First-principles data

* the gas-phase reaction Ge(NMe2)4 + NH3 → Ge(NH2)(NMe2)3 + HNMe2: ωB97M-V//PBE0-D3(BJ) (remark: not checked against measurements; the barrier from the reactants' complex may be much higher) ΔH‡ (298 K), one step, relative to separated reactants 123.5 kJ mol⁻¹, apparent Gibbs free energy barrier of the single step at 298 K and 1 bar, relative to infinitely separated reactants 168 kJ mol⁻¹, apparent Gibbs free energy barrier of the single step at 500 K and 1 bar, relative to infinitely separated reactants 198 kJ mol⁻¹, apparent Gibbs free energy barrier of the single step at 700 K and 1 bar, relative to infinitely separated reactants 227 kJ mol⁻¹
* abstraction reaction SiH2Cl2 + CF3 → SiHCl2 + CHF3 in the gas phase: PW6B95-D3(BJ)//ωB97X-D3(BJ) (remark: the same calculation in ωB97M-V missed its lab check on activation energies) enthalpic barrier at 298 K from infinitely separated reactants along the doublet reaction path 14.0 kJ mol⁻¹
* gas-phase reaction CH3CH2OH + Si(NH2)4 → NH3 + Si(NH2)3(OCH2CH3), second reactant: a molecular model of an amino group; surface modeled: silicon nitride: r2SCAN-D4//ωB97X-D3(BJ) (remark: not checked against measurements) ΔH‡ (298 K, singlet path, vs. separated reactants) 51.3 kJ mol⁻¹
* the gas-phase reaction LuEt3 → LuHEt2 + C2H4: PBE0-D3(BJ) (remark: not checked against measurements; the saddle lies below the separated products) enthalpy of activation at 298 K (one step) 78.7 kJ mol⁻¹, one-step entropy change on activation at 298 K and 1 bar -16 J/(mol K)
* the gas-phase abstraction RuCl4 + SiH3 → RuCl3 + SiH3Cl: PW6B95-D3(BJ)//ωB97X-D3(BJ) (remark: the same calculation in ωB97M-V missed its lab check on activation energies; a ground state's spin is unsure) enthalpic barrier at 298 K from infinitely separated reactants along the doublet reaction path -12.3 kJ mol⁻¹
* gas-phase reaction PH2(CF3) → PH + CHF3: PBE0-D3(BJ)//ωB97M-V (remark: not checked against measurements; the products need a change of spin) enthalpy of activation at 298 K (one step) 298.3 kJ mol⁻¹
* gas-phase reaction Si(CH3)3(OCH3) + SiH3OH → Si(CH3)3(OSiH3) + CH3OH, second reactant: a molecular model of a lone silanol, in its smallest model; surface modeled: silica: CCSD(T)//ωB97X-D3(BJ) (remark: not checked against measurements) ΔH‡ (298 K, singlet path, vs. separated reactants) 102.9 kJ mol⁻¹
* gas-phase reaction BMe2Et → BHMe2 + C2H4: PBE0-D3(BJ)//ωB97M-V (remark: the same calculation in ωB97M-V missed its lab check; the saddle lies below the separated products) enthalpy of activation at 298 K (one step) 143.4 kJ mol⁻¹
* the gas-phase reaction BiH2(OiPr) → BiH3 + Me2CO: r2SCAN-D4//PBE0-D3(BJ) (remark: not checked against measurements) enthalpy of activation at 298 K (one step) 179.7 kJ mol⁻¹
* gas-phase reaction GaMe2(OiPr) → GaMe2(OH) + propene: PBE0-D3(BJ) (remark: not checked against measurements) enthalpy of activation at 298 K (one step) 252.6 kJ mol⁻¹, one-step entropy change on activation at 298 K and 1 bar 6 J/(mol K)
* gas-phase reaction RuCp2 + C6H5OH → Ru(OC6H5)Cp + CpH, second reactant: a molecular model of a phenolic hydroxyl; surface modeled: an oxidised carbon mask, or a resist: r2SCAN-D4//ωB97X-D3(BJ) (remark: not checked against measurements; the saddle lies below the separated products) ΔH‡ (298 K, singlet path, vs. separated reactants) 152.3 kJ mol⁻¹
* the gas-phase reaction Hf(N(CH3)2)3Cp + Si(OH)(NH2)3 → Hf(OSi(NH2)3)(N(CH3)2)3 + CpH, second reactant: a molecular model of a silanol on nitride; surface modeled: silicon nitride: PBE0-D3(BJ)//ωB97X-D3(BJ) (remark: not checked against measurements; another of the model's groups binds in the highest saddle, which may lie too low) ΔH‡ (298 K, singlet path, vs. separated reactants) 10.7 kJ mol⁻¹
* the gas-phase reaction TiF4 + NH3 → TiF3(NH2) + HF: ωB97M-V//PBE0-D3(BJ) (remark: not checked against measurements; the saddle lies below the separated products; the barrier from the reactants' complex may be much higher) ΔH‡ (298 K), one step, relative to separated reactants 75.6 kJ mol⁻¹, apparent Gibbs free energy barrier of the single step at 298 K and 1 bar, relative to infinitely separated reactants 115 kJ mol⁻¹, apparent Gibbs free energy barrier of the single step at 500 K and 1 bar, relative to infinitely separated reactants 142 kJ mol⁻¹, apparent Gibbs free energy barrier of the single step at 700 K and 1 bar, relative to infinitely separated reactants 168 kJ mol⁻¹
* gas-phase reaction SiH2Cl2 + H2O → SiH2Cl(OH) + HCl: ωB97M(2)//PBE0-D3(BJ) (remark: not checked against measurements; the barrier from the reactants' complex may be much higher) ΔH‡ (298 K), one step, relative to separated reactants 61.1 kJ mol⁻¹
* the gas-phase reaction Ta(OMe)5 + HF → TaF(OMe)4 + MeOH: r2SCAN-D4//PBE0-D3(BJ) (remark: not checked against measurements; the reactants first form a complex; a lower saddle may have been missed; the barrier from the reactants' complex may be much higher) ΔH‡ (298 K), one step, relative to separated reactants -42.3 kJ mol⁻¹
* gas-phase protolysis CoCp(CO)2 + N2H4 → Co(NH2NH)(CO)2 + CpH: PBE0-D3(BJ)//ωB97X-D3(BJ) (remark: the same calculation in ωB97M-V missed its lab check on activation energies) ΔH‡ (298 K, singlet path, vs. separated reactants) 132.9 kJ mol⁻¹